DFT results

Within r2SCAN, La2CdAs2P2 in P21 is found to have a mean atomic volume of 25.0 A^3/atom.
Ba2Sr4Y3W6N18 in C2/m, #12 was studied in r2SCAN, where its shear modulus μ equals 78 GPa and its Young's modulus equals 201 GPa.
Within G0W0 with spin-orbit coupling, Al4SnTe4 in I-4, #82 is found to have a calculated Eg of 2.24 eV.
Interstitial H in ErNiAl in P-62m was studied in r2SCAN (remark: 4f moments left out), where its binding energy of an extra hydrogen atom to the host lattice equals 0.68 eV, its excess volume of the cell with one added H atom over the pristine cell equals 3.0 Å³ and its ΔM_tot of the cell on adding one H atom equals 0.00 Bohr magnetons.
Within r2SCAN, CoGe2Si2 in P4bm is found to have a mean atomic volume of 14.8 A^3/atom.
Within r2SCAN+U, KLaBiSb3O11 in P23, #195 is found to have a net magnetic moment μ of 0.00 μB per atom.
Within r2SCAN+rVV10, the (110) surface of TlIn7P8 in F-43m, #216 is found to have a surface energy γ of 0.82 J m⁻².
In experiments on Ta2O5 (phase not stated), the density is 8.2 g/cm³ (given as specific gravity) and the cohesive energy is 7.16 eV per atom (atomization enthalpy at 298 K, from measured heats, thermochemical cycle). Ta2O5 (tantalum pentoxide) in Cm, #8 was studied in r2SCAN, where its theoretical density equals 8.03 g cm⁻³, its formation energy ΔEcp relative to the most competing phases equals 40 meV/atom and its cohesive energy equals 7.35 eV per atom.
Within the study of a defect (r2SCAN+rVV10, against HSE06's band edges), the H interstitial (H_{i}) in MgCdSn2As4 in I-4, #82 is found to have a defect formation energy (DFE) with EF at the center of the band gap, under defect-favoring growth conditions of 1.29 eV.
YPt12Zn3 in Im-3m, #229 was studied in r2SCAN, where its formation energy from the elements equals -0.53 eV per atom.
HgBeO2 in I-4m2, #119 was studied in DD-r2SCANH with spin-orbit coupling, where its DD-r2SCANH minimum direct gap minus fundamental gap equals 0.25 eV.
Within r2SCAN, KBa2CrTa2O9 in P-3m1 is found to have a shear modulus μ of 116 GPa and a Young's modulus of 286 GPa.
Within r2SCAN+rVV10, the (100) surface of PdAlTe2 in I-42d, #122 is found to have an E_vac − EF of 5.00 eV.
LiLaO(O2) in P21/c was studied in r2SCAN, where its theoretical density equals 4.91 g cm⁻³, its formation energy ΔEcp relative to the most competing phases equals 116 meV/atom and its cohesive energy equals 5.19 eV per atom.
Within r2SCAN+rVV10, Ga4Al5Sb9 in P3m1, #156 is found to have a formation energy from the elements of -0.22 eV per atom.
CeNi5 in P6/mmm, #191 was studied in r2SCAN, where its net magnetic moment μ equals 0.19 μB per atom.